At the rev-vdW-DF2 level, the band of the O-H stretch of hydrogen-bonded OH bonded to Si (mixed with the O-H stretch of weakly hydrogen-bonded OH bonded to Hf and Si; the lower in wavenumber of 2 such; one mode per cell) at the reacting site after the step O-HfCl3* + HCOOH → O-HfCl2(O2CH)* + HCl (earlier: HfCl4 binds at O-H and loses Cl as HCl) on (101) surface of α-cristobalite SiO2 with 4.9 Q³ silanols/nm² (supercell cross-section 1.6 nm²) (remark: the product may have lower forms) shows a ⟨d⟩ of the stretching bonds of 0.983 Å.
According to rev-vdW-DF2, the band of the antisymmetric Si-N stretch of NH bonded to two Si (one mode per cell) at the reacting site before the step Ru(dmbd)(CO)3 → Ru(dmbd)(CO)2* + CO (dmbd = 2,3-dimethylbutadiene) on β-Si3N4(0001) (NH2: 6.0 nm⁻², NH: 6.0 nm⁻²) (supercell cross-section 1.5 nm²) has a ⟨d⟩ of the stretching bonds of 1.718 Å.